DFT results

Crystal; Symmetry; Case; Theory; Remark; Result
Fe2PCl; P4mm; sheet, 3 layers; rev-vdW-DF2; doubtful; DOS within ~0.2 eV of EF 0.726 states/eV per atom
titanium nitride TiN; -; (110) face, 5.9 Å thick film; DFT (LDA); -; DOS within ~0.2 eV of EF 0.474 states/eV per atom
nickel gallium sulfide NiGa2S4; P-3m1, No. 164; 2D sheet, 2-layer; rev-vdW-DF2; doubtful: the smearing may have much effect on the result; "DOS within ~0.2 eV of EF 0.367 states/eV per atom; spin polarisation in the vicinity of the Fermi level -22.67 %; largest local spin magnetic moment μ_spin 1.122 μ_B"
Ag-Cu compound AgCu; P4/nmm, No. 129; (110) face, 7.9 Å thick film; DFT-PBEsol; doubtful: the k-mesh, or the interpolation on it, may be too coarse; DOS within ~0.2 eV of EF 0.358 states/eV per atom